Simulation summary

gallium phosphide (110) [F-43m] contacted by nickel monoboride (111) [Cmcm] / r2SCAN+rVV10 with HSE06 band edges (remark: this method failed a lab check: a barrier's change between two metals on one substrate) / φBn 1.14 eV / φBp 1.08 eV
F interstitial at the Er3Si5(11-21)/Si(001) interface, 1.69 × 10¹⁴ atoms per square centimeter / DFT-r2SCAN (remark: a lone dopant may differ; an idealized interface; this method failed its lab check) / Schottky barrier height for electrons 0.60 eV / hole barrier height 0.18 eV